compound, case, theory, remark, nuclear quadrupole coupling constant C_Q of ¹⁷O [MHz], EFG tensor asymmetry
"InGaZnO₄ (amorphous, quench rate = 270 K/ps)", "O atom (bonded to 1 In and 2 Ga; 2.68 Å from the defect) at an O vacancy holding one H (charge -1; as H on metal; the missing O was bonded to 2 In and 1 Zn; nearest metals In at 1.9 Å, In at 2.0 Å, In at 2.6 Å, Ga at 3.2 Å and Ga at 3.3 Å)", r²SCAN, "such values missed their lab check; a learned potential made the glass; metals trap two of the electrons, and in HSE06 such forms are almost never as stable as charge +1; includes a lasting rearrangement of the glass", 4.98, 0.66